Simulation summary

## gas-phase reaction ScBrF₂ + HF → ScF₃ + HBr
ωB97M-V//ωB97X-D3(BJ) results
remark: this method missed its lab check on transition metals' reaction enthalpies
enthalpy change of the reaction at 298 K: -15.7 kJ mol⁻¹
Gibbs free energy of reaction at 100 °C and 1 bar: -13.7 kJ mol⁻¹
Gibbs free energy of reaction at 200 °C and 1 bar: -13.3 kJ mol⁻¹
Gibbs free energy of reaction at 300 °C and 1 bar: -12.9 kJ mol⁻¹
Gibbs free energy of reaction at 400 °C and 1 bar: -12.5 kJ mol⁻¹

## substrate-free HfO₂ film 6 cation layers thick, cut parallel to the (001) plane of the monoclinic P21/c crystal, p(2×1), clean surfaces, 1 Zr on Hf sites per 53 Å², dopants in the central layers
r2SCAN+rVV10 results
remark: not checked against measurements
mean change on doping in the bond vectors of cation layer 1, counted from the surface, mean of both faces: 0.00 Å
mean change on doping in the bond vectors of cation layer 2, counted from the surface, mean of both faces: 0.01 Å
mean change on doping in the bond vectors of cation layer 3, counted from the surface, mean of both faces: 0.01 Å

## monoclinic HfO₂ (P2₁/c, #14), La–C complex (La_{Hf}–C_{O}), at the O site with 3 Hf neighbors (average distance 2.08 Å), spin moment 0 μB in the +3 charge state and 1 μB in the +2 charge state
hybrid DFT (HSE06) results
remark: it has rearranged away from the named sites; such values missed their lab check
FWHM at 0 K of the luminescence from electron capture by a centre of charge +3: 0.52 eV

## the reaction SiClOCH(CH3)2* → SiOCH(CH3)2* + Cl* on Si/Ti-terminated Ti5Si3(0001)
harmonic transition-state theory on RPBE//rev-vdW-DF2 results
remark: the program warned about an electronic state; the barrier may be far too high, as the top wasn't joined to the reactant; no saddle, as the path falls straight to the products
log10 of the rate constant of the forward reaction in s⁻¹ at 200 °C: 4.7
log10 of the rate constant of the forward reaction in s⁻¹ at 300 °C: 6.2
log10 of the rate constant of the forward reaction in s⁻¹ at 400 °C: 7.2
log10 of the reverse rate constant in s⁻¹ at 300 °C, per site at unit coverages: 0.0

## SiH₂I₂(ads) → SiH₂I(ads) + I(ads) on TiSi₂(111) (C54 phase, Si termination, F precoverage 15.4 nm⁻²), periodic surface cell of 1.36 square nanometres
optB88-vdW//rev-vdW-DF2 results
remark: the same calculation in rev-vdW-DF2 missed its lab check on clean surfaces' barriers; the layer has a lower arrangement that the search missed; the surface itself rearranges; counts from the reactant's rearranged layer; the top may be too high, as its layer is in a higher form than the reactant's; may include a further rebuilding of the surface; it binds differently on the clean surface
transition-state energy relative to that on the clean surface, both referenced to the gas phase: 2.01 eV

## additional S atom in a-Ta₄N₅, in one cell, at the most stable site, with nearby atoms Ta 2.44, Ta 2.51, Ta 2.59, Ta 2.69, N 2.78, Ta 3.07 Å away, without zero-point energy
RPBE on rescaled r2SCAN geometries results
remark: not checked against measurements; a site's energy may be too low, if the glass itself settled; a most stable site has a host atom moved to another place, and a lower one may have been missed; a learned potential made the glass
E_sol (most stable site, per atom, vs. triplet S₂ gas): -1.48 eV

## gas-phase reaction ScClF₂ + HF → ScF₃ + HCl
collision-limit rate theory on CCSD(T)//ωB97X-D3(BJ) results
remark: the same calculation in ωB97M-V missed its lab check on rates; no saddle was found, and the real rate may be far lower
log10 k∞ at 100 °C (upper limit, k∞ in cm³ molecule⁻¹ s⁻¹): -9.3
log10 k∞ at 200 °C (upper limit, k∞ in cm³ molecule⁻¹ s⁻¹): -9.3
log10 k∞ at 300 °C (upper limit, k∞ in cm³ molecule⁻¹ s⁻¹): -9.3
log10 k∞ at 400 °C (upper limit, k∞ in cm³ molecule⁻¹ s⁻¹): -9.3

## alpha-Al2O3 (R-3c), Tc on Al's site, charge +2, spin 1, about C1 symmetry, nucleus: Al with 6 O at 1.81 to 2.04 Å, 2.89 Å from the atom with the most spin
DD-PBE0 on HSE06 geometries results
remark: the isotropic part lacks core polarization
²⁷Al Fermi contact coupling A_iso: 7.98 MHz
²⁷Al anisotropic hyperfine constant b (A∥ = a + 2b): 1.05 MHz

## hydrogen-terminated silicon (111) surface (one H per topmost atom) after uptake of 5.2 HF per square nanometer, recoil ejection of SiF3 from the surface, kick along the outward normal to the group SiF3 as a whole, which has 1 Si-Si bond to the surface and whose Si lies 1.13 Å below the highest atom, 1.15 nm² cell at 0 K, one trajectory after a recoil of 6.271 eV, the departing fragment being the kicked atoms with any ligands that hung on them, less any that have broken away
r2SCAN molecular dynamics results
normal-component kinetic energy of the leaving fragment at 14.8 fs: 5.87 eV
normal-component kinetic energy of the leaving fragment at 28.3 fs: 5.08 eV
normal-component kinetic energy of the leaving fragment at 43.3 fs: 4.12 eV
normal-component kinetic energy of the leaving fragment at 61.3 fs: 3.04 eV
normal-component kinetic energy of the leaving fragment at 82.3 fs: 1.97 eV
normal-component kinetic energy of the leaving fragment at 109.3 fs: 1.00 eV

## Pd at the coincidence-site-lattice interface Ru(0001)/β-Si₃N₄(0001), Ru replaced by a solute atom 0.9 Å from the interface, coverage one solute per 1.58 nm², 25 and 3 surface cells matched, relative rotation 30°, Si₃N₄ strained 2.6% and 2.6%
DFT (r2SCAN) results
remark: not checked against measurements; an idealized interface, with no sites tried inside the Si3N4
solute segregation energy, referenced to a substitutional site in bulk Ru (negative values favour segregation): -0.43 eV

## AlCo (Pm3̄m, #221), Br bound to the Co vacancy
DFT (r2SCAN) results
remark: not checked against measurements; run without spin, though r2SCAN would give the crystal moments; the small cell strains the interstitial, raising its energy
common logarithm of the vacancy content per matrix atom that puts half of the Br in Br–vacancy complexes at 100 °C: -72.9
common logarithm of the vacancy content per matrix atom that puts half of the Br in Br–vacancy complexes at 400 °C: -40.4
common logarithm of the vacancy content per matrix atom that puts half of the Br in Br–vacancy complexes at 800 °C: -25.4

## an O vacancy holding one H in amorphous In-Nb oxide (In:Nb = 5:1)
hybrid DFT (HSE06) results
remark: a learned potential made the glass; not checked against measurements; the RPA puts such levels lower in energy; single trapped electrons weren't searched, and may be lower in hybrids; some of its traps are shallow in r2SCAN, and may ionise in a larger cell
std. dev. of the charge-state transition level ε(+1/-1) over sites: 0.28 eV
std. dev. of ε(+1/-1) across sites, each charge state taken after any hop to lower energy: 0.24 eV

## B3-type ZnO with cation-site occupancies of 4.17% Na and 4.17% B, fully relaxed Zn₄₄Na₂B₂O₄₈ supercell, one special quasi-random structure
DFT-PBEsol results
remark: not checked against measurements
cell length a: 4.518 Å

## CTa (Fm3̄m, #225), Pᵢ migration, ground state P on a C site with the C atom pushed out, 1 bar P2, dilute limit, no compound formation
PBEsol + harmonic transition-state theory on rescaled r2SCAN geometries and vibrations results
remark: not checked against measurements; the small cell strains the interstitial, raising its energy; the small cell strains the saddle, raising its energy; reaching this path from the most stable site may cost more
common logarithm of the permeability coefficient in atoms per metre per second at 100 °C: -100.7
common logarithm of the permeability coefficient in atoms per metre per second at 400 °C: -48.1
common logarithm of the permeability coefficient in atoms per metre per second at 800 °C: -23.7

## CoSi (P2₁3, #198), H bound to the Co vacancy, H coordinated by 2 Co and 1 Si, vacancy formation energy included, H referenced to H₂ gas and removed Co to elemental Co
RPBE on rescaled r2SCAN geometries results
remark: not checked against measurements
solution energy without ZPE correction: 2.08 eV
solution energy E_sol with r²SCAN ZPE: 2.13 eV

## a-In–Ga–Zn–O with cation ratio In:Ga:Zn = 5:1:6, O atom (of a hydroxyl; neighbours In at 2.23 Å (which has 6 O), In at 2.30 Å (6 O), In at 2.48 Å (6 O); H at 0.974 Å; 0.97 Å from the defect) at interstitial H (charge +1; as a hydroxyl; nearest metals In at 2.6 Å, Zn at 2.7 Å, In at 2.8 Å, In at 2.8 Å and Ga at 2.9 Å)
DFT (r2SCAN) results
remark: such values missed their lab check; a learned potential made the glass
NQCC C_Q for ¹⁷O: -5.70 MHz
EFG asymmetry parameter η: 0.39